Compound & Space group & Case & Functional & Remark & Total spin magnetic moment of the cell [μB] & Largest atomic spin magnetic moment [μB] \\
\hline
In$_2$Al$_3$PAs$_4$ & #160 & point defect $\mathrm{Mg_{In}}$ (site 2 of 2), 1 in 8 & r2SCAN+D3(BJ) & doubtful: the moment doesn't fit the electron count, so bands are partly filled on this k-mesh & 0.556 & 0.060 \\
Ga$_2$Al$_4$N$_3$P$_3$ & #156 & point defect $\mathrm{V_{Ga}}^{×}$ (3-fold site), 48-atom cell & DFT (PBEsol) & doubtful: the moment doesn't fit the electron count, so bands are partly filled on this k-mesh & 1.75 & 0.424 \\
FeSi-type ruthenium monosilicide & #198 & point defect $\mathrm{Ir_{Ru}}$, 25% Ir & WC & doubtful & 0.417 & 0.111 \\
MnPtSe$_4$ & #12 & vanadium on the Mn site, 1 in 6 & rVV10 & not the ground state; doubtful: the moment doesn't fit the electron count, so bands are partly filled on this k-mesh & 16.11 & 3.038 \\